{"formula": "YRuAl3", "sg": "Pm-3m", "xc": "r2SCAN meta-GGA", "formation energy per atom [eV/atom]": -0.64}